{"compound": "orthorhombic BeY2CaO5", "space_group": "Pna2_1", "method": "an estimate of Ce³⁺'s light (r2SCAN+U ΔSCF and a learned potential's force constants, scaled to measurement)", "predicted energy of the 5d–4f luminescence of Ce³⁺ [eV]": 2.48}
{"compound": "rhombohedral ordered Ba0.2Sr0.8O", "space_group": "R-3m", "method": "DFT-r2SCAN", "theoretical band gap [eV]": 3.24}